Q: What does optB86b-vdW give for BaO6SSe in #146 (remark: doubtful: it includes the strain energy of another functional's geometry)?
A: The formation energy is -1.54 eV/atom.